DFT-PBE run on platinum nickel germanide (PtNiGe2) (space group Pmn2_1), (100) surface, 3.6 Å slab finished: density of states within about 0.2 eV of the Fermi level = 0.430 states/eV per atom
AM05 run on WMoSi4 (space group Cmmm), (010) surface, 11.8 Å film finished: density of states within about 0.2 eV of the Fermi level = 0.422 states/eV per atom